DFT (r2SCAN) predicts that the point defect C_i in hafnium nitride (HfN) (space group Fm-3m) (lowest-energy site, C kicks out N and occupies its site, C coordinated by 6 Hf and 1 N, host N displaced off-lattice) has a smallest ħω of the three localized C modes in a rigid host lattice of 80 meV, a C LVM energy (middle of 3 modes, fixed host) of 80 meV and a ħω_max of the three C modes (fixed host) of 85 meV.
DFT (r2SCAN) predicts that carbon trapped by the boron vacancy in tantalum diboride (TaB2) (space group P6/mmm) (carbon with 3 B in its first coordination shell) (remark: the real crystal is probably full of vacancies, unlike this ideal one) has a smallest ħω of the three localized C modes in a rigid host lattice of 40 meV, a C LVM energy (middle of 3 modes, fixed host) of 69 meV and a ħω_max of the three C modes (fixed host) of 69 meV.